First-principles data

[SevenNet-0 (machine-learned potential)] AlGa5N6 (P3m1), -3.6% biaxial strain in (10-10), no Poisson relaxation: energy relative to the unstrained cell = 42.57 meV/atom, mean in-plane stress, positive in tension = -17.65 GPa
[SevenNet-l3i5+D3(BJ) (machine-learned potential)] 1T-tin(IV) selenide (P-3m1), +5.4% [1-100]/[0001] shear strain: energy relative to the unstrained cell = 2.258 meV/atom, shear stress = 0.486 GPa
[r2SCAN] ordered HgS0.5Te0.5 (P-4m2), ε_biax = +1% in the (001) plane: energy relative to the unstrained cell = 0.743 meV/atom, mean in-plane stress, positive in tension = 0.387 GPa
[PBE] CaCO3 (Pnma), -1% biaxial strain in the (010) plane: energy relative to the unstrained cell = 1.032 meV/atom, mean in-plane stress, positive in tension = -0.983 GPa
[r2SCAN] bismuth sulfide bromide (BiSBr), 2D sheet, +1.5% equibiaxial in-plane strain: energy relative to the unstrained cell = 3.348 meV/atom, mean in-plane stress, positive in tension = 0.955 N/m
[MACE-MPA-0 (machine-learned potential)] rock-salt PbTe (Fm-3m), -1.5% biaxial strain in the (110) plane, other dimensions held: energy relative to the unstrained cell = 4.614 meV/atom, mean in-plane stress, positive in tension = -1.439 GPa
[rigid-ion Morse (force field)] BaSrTi2O6 (Fm-3m), -1.5% biaxial strain in the (001) plane: energy relative to the unstrained cell = 4.226 meV/atom, mean in-plane stress, positive in tension = -3.709 GPa
[MACE-MPA-0+D3(BJ) (machine-learned potential)] Rb2N2O3Se2S (Pm), ε_biax = +1.6% in the (001) plane: energy relative to the unstrained cell = 0.935 meV/atom, mean in-plane stress, positive in tension = 0.381 GPa
[PBEsol] GeBi2Te4, 2D sheet, +1.6% equibiaxial in-plane strain: energy relative to the unstrained cell = 3.732 meV/atom, mean in-plane stress, positive in tension = 1.606 N/m
[PET-MAD-S 1.6 (machine-learned potential)] ordered InP0.875As0.125 (R3), under uniaxial strain of -2.4% in the [0001] direction: energy relative to the unstrained cell = 3.903 meV/atom, uniaxial stress, positive in tension = -2.166 GPa
[PBE] TiSnPb2O6 (I4/m), ε_biax = +2% in the (100) plane: energy relative to the unstrained cell = 8.092 meV/atom, mean in-plane stress, positive in tension = 4.970 GPa
[PBE+D3(BJ)] beta-gallium(II) selenide, -2.25% biaxial strain in (0001), no Poisson relaxation: energy relative to the unstrained cell = 10.36 meV/atom, mean in-plane stress, positive in tension = -2.928 GPa
[PBEsol] ScYN2 (P4/mmm), +5.4% [001]/[110] shear strain: energy relative to the unstrained cell = 16.54 meV/atom, shear stress = 7.669 GPa
[PBEsol] zinc-blende indium(III) nitride, ε_biax = +3% in the (111) plane: energy relative to the unstrained cell = 21.80 meV/atom, mean in-plane stress, positive in tension = 7.399 GPa
[PET-OMat-S (machine-learned potential)] Y2SiWO8 (I-4), under uniaxial strain of +1.5% in the [001] direction, other dimensions fixed: energy relative to the unstrained cell = 1.736 meV/atom, uniaxial stress, positive in tension = 3.069 GPa
[PET-OMAD-S (machine-learned potential)] ZnMg5O6 (C2/m), ε_biax = -1.2% in the (001) plane: energy relative to the unstrained cell = 2.901 meV/atom, mean in-plane stress, positive in tension = -4.177 GPa